Calculated properties

Formula & Symmetry & Case & Functional & d$_{min}$(Ru–O), q = +1 [angstrom] & Ru displacement from the ideal lattice site, charge state +1 [angstrom] & d$_{min}$(Ru–O), q = 0 [angstrom] & Ru displacement from the ideal lattice site, charge state 0 [angstrom] & d$_{min}$(Ru–O), q = -1 [angstrom] & Ru displacement from the ideal lattice site, charge state -1 [angstrom] \\
\hline
inverse spinel Zn$_{2}$SnO$_{4}$ & P4$_{1}$22 & substitutional ruthenium on the tin site & DFT-HSE06 & 1.89 & 0.00 & 1.96 & 0.03 & 2.02 & 0.05 \\